Simulation summary

Task: estimate the PBEsol result for hexagonal MoN (molybdenum mononitride) [P6_3/mmc] ((11-20) biaxial strain, ε = -0.5%).
Answer: electronic DOS in a window of about ±0.2 eV centered on the Fermi energy 0.376 states/eV per atom, energy relative to the unstrained structure 1.230 meV per atom and ⟨σ_∥⟩ (tension positive) -4.077 GPa

Task: estimate the SG4 result for ScTiCu2Si2 [P21/m].
Answer: calculated bandgap 0.00 eV

Q: What does PBEsol give for AgHF2 [P63/mmc] (+2.4% biaxial strain in the (0001) plane) (remark: doubtful)?
A: The hole conductivity effective mass (directional harmonic mean) is 4.465 m₀.

Task: estimate the PBEsol result for tetragonal ordered Cs0.5Na1.5S [P-4m2].
Answer: theoretical density 2.571 g/cc, average nearest-neighbor distance 2.989 Å, length of lattice vector a 4.951 Å, lattice parameter c 7.010 Å and average Na-site bond length (4 nearest neighbors) 2.989 Å

Q: What does PET-OMat-S (machine-learned potential) give for IrCuAl6 [P-6m2]?
A: The bulk elastic modulus is 115 GPa.

Task: estimate the r²SCAN result for Li3TaNb2Co3Al3 [Cc].
Answer: calculated bandgap 0.21 eV

Q: What does LC-ωPBE give for LuAlTa2N4O2 [Fmm2]?
A: The calculated direct band gap is 5.101 eV and the median optical transition energy is 11.15 eV.

Q: What does BLYP give for cubic ZrRuFeSn [P-43m]?
A: The electronic DOS in a window of about ±0.4 eV centered on the Fermi energy is 0.350 states/eV per atom.